First-principles data

| crystal | case | theory | remark | thermodynamic transition level ε(+1/0) relative to the 4H-SiC valence band maximum [eV] |
|---|---|---|---|---|
| Si_C substitutional defect near the SiO₂-on-4H-SiC polar-face interfaces (model 3) | 6.4 Å from the SiO₂/4H-SiC(0001) interface (Si face, interface 1), on the SiC side, site bonded to 4 Si | TASK | one site in one model; the same calculation in HSE06 missed its lab check | 0.14 |